First-principles data

BeSe₂Zn in No. 122 was studied in DFT (PBEsol), where its volume equals 19 Å³/atom.
BeCu₂GeTe₄ in No. 121 was studied in vdW-DF2, where its density of states within about 0.4 eV of the Fermi level equals 0.458 states/eV per atom.
Within BEEF-vdW, HfMgSc₂ in No. 65 is found to have a volume of 23 Å³/atom.
stannite CdCu₂S₄Sn (+2.4% uniaxial strain along [100]) was studied in PET-MAD-S 1.6 (machine-learned potential), where its volume equals 21 Å³/atom.
Within DFT (PBEsol), AlCNbZr in No. 164 (remark: without LO-TO splitting) is found to have a highest zone-center phonon frequency of 627 cm-1.
Br₂CdCs₄Hg in No. 38 was studied in r2SCAN+SOC, where its density of states within about 0.4 eV of the Fermi level equals 0.396 states/eV per atom and its energy of mixing from Cs2HgBr and Cs2CdBr in the Cmcm structure equals -4.429 meV/atom.
Sc2Ni3Rh3B4 in Cmmm was studied in optB88-vdW, where its formation energy equals -0.5 eV/atom.
chalcopyrite CuGaSe₂ was studied in PET-OMat-S (machine-learned potential), where its lowest optical phonon at the zone centre (negative if imaginary) equals 59.34 cm⁻¹.